ZrCr$_{2}$SiC$_{4}$ (space group P3m1, #156), on the lattice of TiCr2SiC4 by AM05 (remark: doubtful: the average over energy may be far from the value at the Fermi level itself, and can even change the other way) -> electronic DOS in a window of about ±0.2 eV centered on the Fermi energy 0.504 states/eV per atom
Nb3Co2Cu (space group P-3m1), -2% uniaxial strain along [11-20] by HISS -> electronic DOS in a window of about ±0.2 eV centered on the Fermi energy 0.486 states/eV per atom, elastic strain energy 4.892 meV/atom, applied uniaxial stress (σ > 0 for tension) -5.534 GPa
LaAu2Zn2 (space group I4/mmm), +1% uniaxial strain along [001] by r2SCAN -> electronic DOS in a window of about ±0.2 eV centered on the Fermi energy 0.564 states/eV per atom
Ti$_{4}$Zn (space group I4/mmm, #139), +1.2% biaxial strain in the (100) plane by vdW-DF3-opt2 -> electronic DOS in a window of about ±0.2 eV centered on the Fermi energy 1.322 states/eV per atom
MgAlIn$_{2}$ (space group I$\bar{4}$m2, #119), -1.5% biaxial strain in the (001) plane by LAK -> electronic DOS in a window of about ±0.2 eV centered on the Fermi energy 0.371 states/eV per atom, average v$_{F}$ 13.64 10⁵ m/s, mean in-plane stress (negative in compression) -1.142 GPa
Ti$_{6}$ZnGa (space group Pm$\bar{3}$, #200) by HSEsol -> electronic DOS in a window of about ±0.2 eV centered on the Fermi energy 0.509 states/eV per atom, shear modulus (VRH average) 81.70 GPa, Young's modulus E in the Hill approximation 202.7 GPa, elastic modulus C$_{11}$ 249.7 GPa, elastic modulus C$_{12}$ 70.66 GPa, elastic modulus C$_{44}$ 76.85 GPa
ZnGePAs (space group R3m, #160) by r2SCAN -> electronic DOS in a window of about ±0.2 eV centered on the Fermi energy 0.044 states/eV per atom
Ga$_{2}$Al$_{2}$N$_{3}$As (space group P3m1, #156), +1% biaxial strain in the (0001) plane by HSE06 -> electronic DOS in a window of about ±0.2 eV centered on the Fermi energy 0.053 states/eV per atom, elastic strain energy 2.463 meV/atom, mean in-plane stress (negative in compression) 2.927 GPa
NiCo$_{2}$Pt (space group P4/mmm, #123) by LDA -> electronic DOS in a window of about ±0.2 eV centered on the Fermi energy 1.154 states/eV per atom, average v$_{F}$ 3.287 10⁵ m/s, spin polarization near the Fermi level -58.93 %, maximum local spin moment 1.759 μB
Ti$_{2}$SSe$_{2}$Te (space group P3m1, #156) by LDA -> electronic DOS in a window of about ±0.2 eV centered on the Fermi energy 0.394 states/eV per atom
Y$_{3}$NiLi$_{2}$Al$_{3}$ (space group P$\bar{6}$2m, #189), on the lattice of Y3NiZn2Al3 by PBEsol -> electronic DOS in a window of about ±0.2 eV centered on the Fermi energy 0.965 states/eV per atom
Zr$_{4}$RhCu (space group Cmmm, #65) by r2SCAN -> electronic DOS in a window of about ±0.2 eV centered on the Fermi energy 0.534 states/eV per atom
Y3NbN4 (space group Cmmm) by r2SCAN -> electronic DOS in a window of about ±0.2 eV centered on the Fermi energy 0.239 states/eV per atom
ordered AlW$_{0.5}$Mo$_{0.5}$ (space group P4mm, #99) by LDA -> electronic DOS in a window of about ±0.2 eV centered on the Fermi energy 0.471 states/eV per atom, average v$_{F}$ 4.578 10⁵ m/s
Mo$_{4}$AuC$_{2}$As (space group P$\bar{6}$m2, #187) by PBEsol -> electronic DOS in a window of about ±0.2 eV centered on the Fermi energy 0.620 states/eV per atom, shear modulus (VRH average) 73.68 GPa, Young's modulus E in the Hill approximation 199.9 GPa, elastic modulus C$_{11}$ 336.5 GPa, elastic modulus C$_{12}$ 133.5 GPa, elastic modulus C$_{13}$ 208.8 GPa
LaCu$_{3}$ (space group R$\bar{3}$m, #166) by r2SCAN -> electronic DOS in a window of about ±0.2 eV centered on the Fermi energy 0.606 states/eV per atom, average v$_{F}$ 4.423 10⁵ m/s, free-carrier plasma energy averaged over all directions 4.638 eV, basal-plane Drude plasma energy ħω_p 5.214 eV, unscreened plasma frequency along c 3.189 eV, directionally averaged resistivity–mean free path product 12.26 10⁻¹⁶ Ω m²
La$_{3}$In$_{2}$ (space group Immm, #71) by r2SCAN -> electronic DOS in a window of about ±0.2 eV centered on the Fermi energy 0.776 states/eV per atom, free-carrier plasma energy averaged over all directions 2.757 eV, directionally averaged resistivity–mean free path product 24.34 10⁻¹⁶ Ω m²
WCu$_{5}$ (space group P$\bar{6}$2m, #189) by r²SCAN+SOC -> electronic DOS in a window of about ±0.2 eV centered on the Fermi energy 0.375 states/eV per atom
WRu$_{4}$Al$_{3}$ (space group I4/mmm, #139) by r2SCAN -> electronic DOS in a window of about ±0.2 eV centered on the Fermi energy 0.298 states/eV per atom
Y2ZrP3 (space group I4/mmm), -1% biaxial strain in the (001) plane by rev-vdW-DF2 -> electronic DOS in a window of about ±0.2 eV centered on the Fermi energy 0.263 states/eV per atom, elastic strain energy 3.881 meV/atom, mean in-plane stress (negative in compression) -2.981 GPa
TiPtCu$_{4}$ (space group F$\bar{4}$3m, #216), +4.5% shear strain between [110] and [001] by SG4 -> electronic DOS in a window of about ±0.2 eV centered on the Fermi energy 0.379 states/eV per atom, elastic strain energy 5.811 meV/atom, τ$_{shear}$ 3.466 GPa
ordered Hf$_{0.5}$Zr$_{0.5}$Co$_{2}$ (space group F$\bar{4}$3m, #216) by WC -> electronic DOS in a window of about ±0.2 eV centered on the Fermi energy 1.304 states/eV per atom
Ni$_{3}$Sb (space group P6$_{3}$/mmc, #194) by HSE06 -> electronic DOS in a window of about ±0.2 eV centered on the Fermi energy 0.481 states/eV per atom
La$_{3}$Sn (space group I4/mmm, #139) by WC -> electronic DOS in a window of about ±0.2 eV centered on the Fermi energy 1.264 states/eV per atom, average v$_{F}$ 3.746 10⁵ m/s
SrZn$_{2}$GaSi (space group I4mm, #107), +0.8% uniaxial strain along [100] by HSE06 -> electronic DOS in a window of about ±0.2 eV centered on the Fermi energy 0.204 states/eV per atom, elastic strain energy 0.469 meV/atom, applied uniaxial stress (σ > 0 for tension) 0.920 GPa
TiZrMo2Si2 (space group I4mm), on the lattice of TiZrTa2Si2 by r²SCAN+SOC -> electronic DOS in a window of about ±0.2 eV centered on the Fermi energy 0.561 states/eV per atom
NiPtSn2 (space group P-3m1), on the lattice of NiPtBi2 by WC -> electronic DOS in a window of about ±0.2 eV centered on the Fermi energy 0.508 states/eV per atom, average v$_{F}$ 7.517 10⁵ m/s
Sc$_{2}$MnIr$_{2}$Sn (space group P$\bar{3}$m1, #164) by LDA -> electronic DOS in a window of about ±0.2 eV centered on the Fermi energy 0.886 states/eV per atom, spin polarization near the Fermi level -31.85 %, maximum local spin moment 3.269 μB
Zr$_{6}$Al$_{2}$P (space group P$\bar{6}$2m, #189) by AM05 -> electronic DOS in a window of about ±0.2 eV centered on the Fermi energy 1.042 states/eV per atom
AlB2-type CaSi2 (space group P6/mmm), at 5 GPa by mBEEF -> electronic DOS in a window of about ±0.2 eV centered on the Fermi energy 0.425 states/eV per atom, average v$_{F}$ 7.058 10⁵ m/s
TiWCN (space group Pmn2$_{1}$, #31) by HSEsol -> electronic DOS in a window of about ±0.2 eV centered on the Fermi energy 0.620 states/eV per atom
NiCu (space group R$\bar{3}$m, #166) by r2SCAN -> electronic DOS in a window of about ±0.2 eV centered on the Fermi energy 0.909 states/eV per atom, average v$_{F}$ 3.278 10⁵ m/s, spin polarization near the Fermi level -66.52 %, maximum local spin moment 0.692 μB